With r²SCAN+U, we obtain for Sr6UO8 (Fm-3m, cubic) an electron band mass of 0.75 m_0. With r2SCAN, we obtain for Li2GeSe3 (Cc, monoclinic) an electron band mass of 0.57 m_0. With r²SCAN+rVV10, we obtain for C17H13BrN4O2 (P-1, triclinic) an electron band mass of 4.80 m_0. Calculations on ZnMnO(PO4) (C2/c) with r²SCAN+U yield an electron band mass of 1.20 m_0. With r²SCAN+U, we obtain for AcCoPaO5 (C2/c) an electron band mass of 13.00 m_0. With r²SCAN+rVV10, we obtain for NaH2PO2 (C2/m, monoclinic) an electron band mass of 1.10 m_0. With r²SCAN+rVV10, we obtain for Tl2PbPaBr8 (P2/m) an electron band mass of 16.00 m_0. Calculations on UHBrCl (R3m, rhombohedral) with r²SCAN+rVV10 yield an electron band mass of 16.00 m_0. With r2SCAN, we obtain for strontium metatantalate (SrTa2O6) (C2/m, monoclinic) an electron band mass of 1.30 m_0. Calculations on CuAl5Se8 (C2, monoclinic) with r2SCAN yield an electron band mass of 0.28 m_0. Calculations on Ca3Rh2(SeO3)6 (R-3c, rhombohedral) with r2SCAN yield an electron band mass of 4.20 m_0. Calculations on Sr3Ac2UN6 (C2/m, monoclinic) with r2SCAN yield an electron band mass of 2.70 m_0. Calculations on Ba3ScBi3 (P21/c, monoclinic) with r²SCAN+rVV10 yield an electron band mass of 2.00 m_0. Calculations on CsKPoO3 (P-3m1) with r2SCAN yield an electron band mass of 1.40 m_0. With r2SCAN, we obtain for K3MnN3 (C2/m, monoclinic) an electron band mass of 3.20 m_0. Calculations on LiAcO(TeO3) (P21/m, monoclinic) with r2SCAN yield an electron band mass of 4.00 m_0.